Simulation summary

In3Al2P5 (space group I-4m2) by r2SCAN+D4 → ε(0) 11.1
Sr4Mg2Sb3As (space group Cm) by r²SCAN → ε(0) 14.3
Mg2CdZnTe4 (space group Cm), +1.5% uniaxial strain along [010], other dimensions held by PBEsol → ε(0) 9.7
Sn2CaSrTeS3 (space group Pm, monoclinic) by PBEsol (remark: doubtful) → ε(0) 31.2
Mg2SiO4 (space group Cmc21, orthorhombic), (001) in-plane biaxial strain of +1.2% by PBEsol → ε(0) 18.1 [experimental value: unstrained Mg2SiO4 (forsterite, Pnma): static permittivity = 6.5 (ceramic, at 1 MHz)]
ZrLi2K2Te4 (space group C222, orthorhombic) by r²SCAN → ε(0) 10.6
AuBa4LiC2O10 (space group I-42m, tetragonal) by r²SCAN → ε(0) 14.8
BaHSBr (space group P63mc, hexagonal) by r2SCAN+D3(BJ)-ATM → ε(0) 6.7
ordered Sr0.5Ca0.5O (space group P4/mmm, tetragonal) by r2SCAN+D4 → ε(0) 23.9
SnRhHfLi (space group F-43m, cubic) by PBEsol → ε(0) 27.2
SnSr6O8 (space group Fm-3m, cubic) by PBEsol → ε(0) 13.5
HfRb2Cl6 (space group R-3, rhombohedral) by r2SCAN+D3(BJ)-ATM → ε(0) 6.7
ZrPbO3 (space group P21/m, monoclinic), pressure: 12 GPa by PBEsol → ε(0) 24.7 [experimental value: ZrPbO3 (Pbam) at ambient pressure: static permittivity = 110 (antiferroelectric)]
AlGa4BN6 (space group R3, rhombohedral), uniaxial strain ε = -2% along [0001] by PBEsol → ε(0) 10.3
ordered SrSe0.8Te0.2 (space group Immm, orthorhombic), +3.6% strain along [001], no Poisson relaxation by PBEsol → ε(0) 12.9
SiC2N4 (space group Pn-3m, cubic), pressure: 2 GPa by r²SCAN → ε(0) 4.5
GeSe2 (space group P41212, tetragonal) by PBEsol → ε(0) 14.3
InGaB4N6 (space group Cm) by PBEsol (remark: doubtful) → ε(0) 11.3
chalcopyrite CuBS2 by r²SCAN → ε(0) 9.1
Ca5P8 (space group C2/m, monoclinic) by r²SCAN → ε(0) 15.7
Na3TeF (space group Pm-3m, cubic) by PBEsol → ε(0) 10.6
HgLiCsTe2 (space group I-4m2, tetragonal) by PBEsol (remark: doubtful) → ε(0) 14.2
Mg3CaP2N6 (space group P1, triclinic) by r²SCAN → ε(0) 9.6
SnBaNa2O4 (space group I-42m, tetragonal) by PBEsol → ε(0) 14.9